Simulation summary

Formula  Symmetry  Functional  Result  lab value
rutile-type zirconium(IV) oxide  -  SevenNet-0 (machine-learned potential)  formation energy -3.3 eV per atom  ZrO2 (phase not stated): formation enthalpy -1098.2 kJ/mol
Hf2CSn MAX phase  P63/mmc  DFT (r2SCAN)  density of states N(E) averaged over approximately EF ± 0.4 eV 0.338 states/eV per atom  -
ScAlO3  C2/m  DFT (PBE)  theoretical band gap 4.2 eV  -
C2 Mo1 Ta1  P6̄m2, No. 187  DFT (LDA)  min. optical phonon freq. at Γ (imag. as negative) 163.8 cm^-1  -